Simulation summary

compound; symmetry; case; theory; remark; result
In2PN; P-4m2; -; LAK; -; formation energy -0.17 eV/atom
Co3Cu3Sn2; R-3m; -; DFT-PBEsol; -; "density of electronic states g(E) within roughly 0.2 eV on either side of the Fermi level 1.074 states/eV per atom; degree of spin polarisation around E_F -62.03 %; maximum local spin moment 1.624 μ_B"
cubic perovskite SrNbO3; Pm-3m; -; MACE-MPA-0 (machine-learned potential); -; "isotropic aggregate V_P 6.991 km s⁻¹; S-wave velocity of the polycrystalline material 3.679 km s⁻¹; Debye temperature from elastic constants 513.5 K"
Al3Sb2As; I-4m2; -; DFT (LDA); -; reciprocal of the direction-averaged inverse hole effective mass 0.188 m₀
HfZrO4 (hafnium zirconium oxide); Pmmn; -; r2SCAN+D3(BJ)-ATM; -; formation energy -3.77 eV/atom
Al4P3N; Amm2; -; DFT (LDA); -; calculated band gap 0.00 eV
NaInSe2 (sodium indium selenide); R-3m; -; HSE06@PBE; -; calculated band gap 1.80 eV
SnGeO4; Cmmm; +1.2% uniaxial deformation along [010]; PET-OMat-S (machine-learned potential); without LO-TO splitting; top zone-centre optical mode 724 cm⁻¹